Calculated properties

Crystal  Space group  System  Theory  Result
HfMoZrCN2  Cmcm, No. 63  P = 4 GPa  PBEsol  electronic density of states near the Fermi level (within about 0.4 eV) 0.519 states/eV per atom
WPt2  I4/mmm, No. 139  in the unit cell of TaPt2  HISS+SOC  electronic density of states near the Fermi level (within about 0.2 eV) 0.280 states/eV per atom; average vF 3.193 10⁵ m/s
In2Sb2SeSTe4  Cm, No. 8  -  HSE06+D3(BJ)  calculated electronic band gap 0.37 eV
Cu4Bi  I4/m, No. 87  -  HSE06  formation energy from the elements 0.12 eV per atom